Computed values

According to vdW-DF, PtMo3Te2Se6 in Pm (remark: doubtful: it includes the strain energy of another functional's geometry) has a mixing energy relative to PtMo3Te8 and PtMo3Se8 in the Pmm2 structure of -12.27 meV atom⁻¹.